DFT results

According to r2SCAN ΔSCF on r2SCAN+rVV10 geometries, a surface Ta atom (bonded to H and 10 Ta; 0.1 Å above the adsorbate-free surface's top heavy atom) beside reacted AlMe2Cl (split into C2H5Al (on Ta), H (on Ta) and Cl (on Ta)) on adsorbate-free Ta(110) (adsorbate coverage of 0.81 per nm²) (remark: its lab check passed, but had no case like this; other products may be lower) has a core-level Ta 4f7/2 binding energy (from the Fermi level, calibrated to one measured line) of 22.20 eV, a core-level Ta 4f7/2 binding-energy shift (relative to the substrate's own line) of 0.64 eV, an initial-state part of the Ta 4f7/2 shift (relative to the substrate's own line) of 0.76 eV and a final-state (screening) part of the Ta 4f7/2 shift (relative to the substrate's own line) of -0.12 eV.
At the r2SCAN ΔSCF on r2SCAN+rVV10 geometries level, a surface Ta atom (bonded to 5 N, and to Cl of the adsorbate; 0.7 Å below the adsorbate-free surface's top heavy atom; one of 2 alike) beside intact adsorbed MoCl5 on bare cubic TaN(100), distorted (coverage 0.65 per nm²) (remark: its lab check passed, but had no case like this; the thin slab distorts; the surface is metastable, as it has a lower form; may be in another magnetic state; the slab is probably too thin, so it may be 0.4 eV off; its calibration, in a metal, may not carry over) shows a core-level Ta 4f7/2 binding energy (from the Fermi level, calibrated to one measured line) of 24.06 eV.